{"compound": "Al4 Ni3 Rh1", "space_group": "P4/mmm", "method": "r2SCAN", "ΔHf [eV per atom]": -0.79}
{"compound": "Hf1 Se8 V2 Zr1", "space_group": "C2/m", "method": "HSE12s", "net spin moment [μ_B/atom]": 0.24}
{"compound": "Y2ScZr3N6", "space_group": "C2/m", "method": "PET-OMat-S (machine-learned potential)", "atomic volume [A^3/atom]": 12.8}
{"compound": "Ag2 Cu1 In4", "space_group": "C2/m", "method": "HSE12s", "calculated Eg [eV]": 0.00}
{"compound": "As2 Ga3 P1(110) surface", "space_group": "Cmc2_1", "system": "11.6 Å film", "method": "HSE12", "remark": "doubtful: it includes the strain energy of another functional's geometry", "specific surface energy [J/m²]": 0.65}
{"compound": "Cu1 Ge1 Sc1", "space_group": "P-62m", "system": "In substituting for Ge (InGe) (next to 6 Cu and 3 Sc), 16.7% In", "method": "vdW-DF3-opt2", "mean density of states in a window of roughly ±0.4 eV centred on EF [states/eV per atom]": 0.336}
{"compound": "Mo1 Sb1 Ti2", "space_group": "P4/mmm", "method": "r2SCAN", "mean density of states in a window of roughly ±0.2 eV centred on EF [states/eV per atom]": 0.752, "⟨vF⟩ [10⁵ m/s]": 3.313}
{"compound": "Mo1 S3 Se1 Ta1", "space_group": "R3m", "system": "neutral vacant Se site (VSe), 24-atom cell", "method": "rVV10", "remark": "doubtful: the cells may differ in a second way, such as a distortion that only some of them made, so their differences needn't come from the stated change", "mean density of states in a window of roughly ±0.4 eV centred on EF [states/eV per atom]": 0.502}